r²SCAN gives Al substituting for Mg (next to 8 Au and 6 Mg) in Mg4YAu5 in P4/mmm (1 in 16) a substitution energy E_sub of 0.40 eV. r²SCAN gives W substituting for Nb in Zr3Nb2MoN6 in P-6m2 (1 in 8) a substitution energy E_sub of 2.19 eV. HSE predicts that Ge substituting for Si in gamma-Y2Si2O7 in P21/c (1 in 8) has a substitution energy E_sub of 3.77 eV. HSE gives In substituting for Ga (site 3 of 3) in Sr2IrPt3Ga4 in C222 (1 in 12) (remark: doubtful: it includes the strain energy of another functional's geometry) a substitution energy E_sub of 0.84 eV. DFT-LDA predicts that chlorine on the oxygen site in anti-K2NiF4-type Ca4Bi2O (1 out of 5) (remark: doubtful: it includes the strain energy of another functional's geometry) has a substitution energy E_sub of 3.50 eV. GGA-PBEsol gives antimony on the selenium site (next to 1 Mg and 3 Zn) in trigonal ordered Mg0.5Zn0.5Se in P3m1 (1 out of 18) a substitution energy E_sub of 2.63 eV. HSE predicts that germanium on the gallium site (5-fold site) in orthorhombic LaIrPtGa2 in Cmme (1 out of 12) has a substitution energy E_sub of -0.21 eV. WC gives chlorine on the sulfur site (site 2 of 4) in a sheet of ordered Hf0.8Zr0.2S1.6Te0.4 (1 out of 24) (remark: doubtful: it includes the strain energy of another functional's geometry) a substitution energy E_sub of -0.32 eV. BEEF-vdW gives nickel on the niobium site in fergusonite yttrium niobate (1 out of 4) (remark: doubtful: it includes the strain energy of another functional's geometry) a substitution energy E_sub of 10.43 eV. rev-vdW-DF2 predicts that Mg substituting for Sc in Sc4Rh7Ge6 in Im-3m (1 in 8) (remark: doubtful: it includes the strain energy of another functional's geometry) has a substitution energy E_sub of 1.42 eV. SevenNet-l3i5 (machine-learned potential) gives phosphorus on the oxygen site in monoclinic Sn2OF5 in C2/m (1 out of 4) a substitution energy E_sub of 4.31 eV. r²SCAN gives tin on the aluminum site in tetragonal CuGa4Al in I4/mcm (1 out of 4) a substitution energy E_sub of 0.93 eV. HSE gives arsenic on the tellurium site (next to 2 Hg and 2 Zn) in tetragonal ordered Hg0.5Zn0.5Se0.25Te0.75 in P-4m2 (1 out of 12) (remark: doubtful: it includes the strain energy of another functional's geometry) a substitution energy E_sub of 1.28 eV. vdW-DF2 gives gold on the silver site in tetragonal BaMg2AgZn in I4mm (1 out of 9) (remark: doubtful: it includes the strain energy of another functional's geometry) a substitution energy E_sub of -0.97 eV. SOGGA11 gives Ti substituting for Ca in Ca2AgGa6Sn in C222 (1 in 6) (remark: doubtful: it includes the strain energy of another functional's geometry) a substitution energy E_sub of 2.63 eV. r2SCAN+SOC predicts that tantalum on the yttrium site in hexagonal Mg7Y3Ru in P63/mmc (1 out of 12) (remark: doubtful: it includes the strain energy of another functional's geometry) has a substitution energy E_sub of 1.96 eV.